1. gas-phase reaction AlH2(Me-amd) → AlH(CH3NC(CH2)NCH3) + H2, Me-amd: N,N'-dimethylacetamidinate: r²SCAN-D4//PBE0-D3(BJ) (remark: the same calculation in ωB97M-V missed its lab check) enthalpy change for the reaction at 298 K 157.4 kJ mol⁻¹
2. gas-phase reaction SiH2(NEt2)2 + NH3 → SiH(NH2)(NEt2)2 + H2: PBE0-D3(BJ) ΔH(298 K) of reaction -52.6 kJ mol⁻¹, ΔS(298 K, 1 bar) for the reaction -39 J/(mol K)